| Formula | Symmetry | System | Functional | Remark | Surface energy γ [J/m^2] | observed |
|---|---|---|---|---|---|---|
| AlMg (10-10) surface | R-3m | 6.2 Å thick film | EAM (force field) | - | 0.75 | - |
| B20 NiSi | P213 | (001) surface, 6.7 Å film | PBEsol | - | 1.12 | - |
| PdIrGe (100) surface | P4/nmm | 5.8 Å thick film | PET-MAD-S 1.6 (machine-learned potential) | - | 1.63 | - |
| A-type lanthana (0001) surface | - | 12.4 Å thick film | SevenNet-0 (machine-learned potential) | - | 0.67 | - |
| Ni2GeSi | P21/m | (010) surface, 6.8 Å film | PBEsol | - | 1.91 | - |
| IrRu (11-20) surface | R-3m | 8.0 Å thick film | rev-vdW-DF2 | doubtful: it includes the strain energy of another functional's geometry | 3.45 | - |
| CdPbTe2 (11-20) surface | R-3m | 4.4 Å thick film | PBE | doubtful: it includes the strain energy of another functional's geometry | 0.09 | - |
| ScInSe3 (11-20) surface | P6_3/mmc | 8.6 Å thick film | rev-vdW-DF2 | doubtful: it includes the strain energy of another functional's geometry | 0.35 | - |
| tetragonal zirconium oxysulfide (100) surface | - | 5.4 Å thick film | LDA | doubtful: it includes the strain energy of another functional's geometry | 1.63 | - |
| GaAlAs2 | P3m1 | (11-20) surface, 12.0 Å film | r2SCAN | - | 0.71 | - |
| PtIrSi2 (100) surface | Pmn2_1 | 7.1 Å thick film | PBEsol | - | 2.18 | - |
| CoAs | Pnma | (010) surface, 5.1 Å film | PBEsol | - | 1.64 | - |
| B2 OsHf (110) surface | - | 11.4 Å thick film | PW91 | doubtful: it includes the strain energy of another functional's geometry | 2.51 | - |
| wurtzite cuprous chloride (10-10) surface | P6_3mc | 6.6 Å thick film | PBEsol | doubtful: it includes the strain energy of another functional's geometry | 0.03 | - |
| YRbS2 (11-20) surface | R-3m | 8.2 Å thick film | MACE-MPA-0 (machine-learned potential) | - | 0.56 | - |
| rutile TiO2 | P42/mnm | (110) surface, 6.4 Å film | LDA | - | 0.65 | TiO2 (rutile, P42/mnm): mean surface energy = 2.2 J/m² (surface enthalpy) |
| MgO (magnesia) | - | (001) surface plane, 10.5 Å thick film | PET-OMat-S+D3(BJ) (machine-learned potential) | - | 1.37 | surface energy = 1.2 J/m² (rock-salt, (001) face) |
| cuprite (copper(I) oxide) | - | (111) surface plane, 9.9 Å thick film | SevenNet-l3i5+D3(BJ) (machine-learned potential) | - | 1.19 | - |
| B2 CoAl | Pm-3m | (110) surface, 6.0 Å film | SevenNet-l3i5 (machine-learned potential) | - | 1.84 | - |
| NbTa (110) surface | Pm-3m | 9.3 Å thick film | PBEsol | - | 2.43 | - |
| wurtzite InN | P63mc | (10-10) surface, 15.3 Å film | PBEsol | - | 1.37 | - |
| NiPtGe (100) surface | I-4m2 | 9.7 Å thick film | PBE | - | 1.26 | - |
| InScN2 (11-20) surface | R-3m | 9.8 Å thick film | PBE | doubtful: it includes the strain energy of another functional's geometry | 2.00 | - |
| MgPbSSe (11-20) surface | R3m | 4.0 Å thick film | PBEsol | - | 0.30 | - |